{"formula": "La2NiPdC", "sg": "P4/mmm", "xc": "DFT (r2SCAN)", "imaginary part of the interband dielectric function at 3 eV": 9.1, "imaginary part of the interband dielectric function at 5 eV": 7.3}
{"formula": "tetragonal Nb-Ir-Al compound NbIr4Al5", "sg": "P4/mmm", "xc": "DFT (r2SCAN)", "imaginary part of the interband dielectric function at 3 eV": 13, "imaginary part of the interband dielectric function at 5 eV": 8.1}
{"formula": "hexagonal Zr-Rh-Sn compound ZrRhSn", "sg": "P-62m", "xc": "DFT (r2SCAN)", "imaginary part of the interband dielectric function at 0.5 eV": 14, "imaginary part of the interband dielectric function at 0.75 eV": 11, "imaginary part of the interband dielectric function at 1 eV": 21, "imaginary part of the interband dielectric function at 1.25 eV": 25, "imaginary part of the interband dielectric function at 1.5 eV": 20, "imaginary part of the interband dielectric function at 2 eV": 24}
{"formula": "tetragonal Sr-Al compound SrAl2", "sg": "P4/nmm", "xc": "DFT (r2SCAN)", "imaginary part of the interband dielectric function at 0.5 eV": 13, "imaginary part of the interband dielectric function at 0.75 eV": 11, "imaginary part of the interband dielectric function at 1 eV": 15, "imaginary part of the interband dielectric function at 1.25 eV": 24, "imaginary part of the interband dielectric function at 1.5 eV": 28, "imaginary part of the interband dielectric function at 2 eV": 34}
{"formula": "FeNi3", "sg": "Imm2", "xc": "DFT (r2SCAN)", "imaginary part of the interband dielectric function at 0.5 eV": 45, "imaginary part of the interband dielectric function at 0.75 eV": 33, "imaginary part of the interband dielectric function at 1 eV": 31, "imaginary part of the interband dielectric function at 1.25 eV": 29, "imaginary part of the interband dielectric function at 1.5 eV": 32, "imaginary part of the interband dielectric function at 2 eV": 25}
{"formula": "tetragonal La-Ir-Pd-Ga compound LaIrPdGa2", "sg": "P4/nmm", "xc": "DFT (r2SCAN)", "imaginary part of the interband dielectric function at 0.5 eV": 67, "imaginary part of the interband dielectric function at 0.75 eV": 43, "imaginary part of the interband dielectric function at 1 eV": 40, "imaginary part of the interband dielectric function at 1.25 eV": 21, "imaginary part of the interband dielectric function at 1.5 eV": 20, "imaginary part of the interband dielectric function at 2 eV": 14}
{"formula": "monoclinic yttrium zirconium niobium nitride Y2ZrNbN4", "sg": "P2/m", "xc": "DFT (r2SCAN)", "imaginary part of the interband dielectric function at 0.5 eV": 41, "imaginary part of the interband dielectric function at 0.75 eV": 22, "imaginary part of the interband dielectric function at 1 eV": 20, "imaginary part of the interband dielectric function at 1.25 eV": 21, "imaginary part of the interband dielectric function at 1.5 eV": 11, "imaginary part of the interband dielectric function at 2 eV": 4.7}
{"formula": "La4Ir2Br", "sg": "R-3m", "xc": "r²SCAN+rVV10", "imaginary part of the interband dielectric function at 3 eV": 9.0, "imaginary part of the interband dielectric function at 5 eV": 7.7}